Calculated properties

[PBEsol on rescaled r²SCAN geometries] cubic IrAl [Pm-3m, cubic], free-standing [110] NW (diameter 1.84 nm), 84-atom Al42Ir42 repeat unit, axial transport at 300 K (remark: not checked against measurements): ratio to the bulk's conductivity (at the same constant relaxation time) = 0.492